crystal; system; method; remark; highest In 3d core-level shift among 5 In sites, relative to the mean In 3d binding energy of the defect-free film [eV]; In 3d binding energy shift scatter (1σ, 5 sites where the selected atom is In) [eV]
amorphous InGaZnO4 quenched at 3 K/ps; nearest metal to an H on metal at an O vacancy holding two H (charge 0); LAK ΔSCF on r2SCAN geometries; "not checked against measurements; a learned potential made the glass; some sites include a lasting rearrangement of the glass"; 0.48; 0.30